Compound; Symmetry; System; Functional; Remark; Result
zinc-blende GaAs; F-43m, cubic; pair made of antisite Ga on the As sublattice and Ga-site Cu, charge -2, atom: Cu with 3 As at 2.33 Å and 1 Ga at 2.66 Å, part of the defect; HSE06 ΔSCF on r2SCAN geometries; "such values missed their lab check, which had only other elements; one k-point can split like atoms by about 0.3 eV"; ΔE_B(Cu 2p) relative to Cu_Ga (q = -2) 0.65 eV
Al₀.₇₅Sc₀.₂₅N (wurtzite), Hf content 6.25% of cation sites, compensating cation vacancies 2.08% of cation sites; -; (0001) film, +1% biaxial strain, Al₃₂Sc₁₂Hf₃N₄₈ SQS cell, homogeneous polarization switching via the h-BN-like structure; DFT (LDA); not checked against measurements; "ferroelectric switching barrier 102.6 meV per formula unit; energy of the polarization-reversed state with respect to the starting state, for a fixed dopant arrangement 8.7 meV per formula unit; half the switched polarization along c 91.0 μC/cm²"
OCHCH₂CO* + O* -> OCCH₂CO* + OH* on Ir (100); -; -; harmonic transition-state theory on optB88-vdW//rev-vdW-DF2; the same calculation in rev-vdW-DF2 missed its lab check on barriers; "log10 of the forward rate constant in s⁻¹ at 200 °C, per site at unit coverages 6.4; log10 of the forward rate constant in s⁻¹ at 300 °C, per site at unit coverages 7.4; log10 of the forward rate constant in s⁻¹ at 400 °C, per site at unit coverages 8.2; log10(k_rev/s⁻¹) at 300 °C, per site at unit coverages 2.7"
amorphous oxide with a metal composition of In:Ga:Zn = 2:1:1; -; "nearest metal to an H on metal at an O vacancy holding one H (charge -1; with two electrons trapped on metals)"; HSE06 on r2SCAN geometries; "such values missed their lab check; a learned potential made the glass; most sites may ionize in a larger cell; some sites aren't minima in HSE06; some sites include a lasting rearrangement of the glass; most sites are probably less stable than at charge +1"; "mean absolute ⁷¹Ga quadrupolar coupling constant C_Q over 10 sites where that atom is Ga 21.4 MHz; minimum absolute ⁷¹Ga quadrupolar coupling constant C_Q among 10 sites where that atom is Ga 14.2 MHz; max abs(C_Q) of ⁷¹Ga for 10 sites with Ga as that atom 28.9 MHz; site-to-site variation (1σ) in the magnitude of the ⁷¹Ga nuclear quadrupole coupling constant C_Q among 10 gallium sites 5.5 MHz"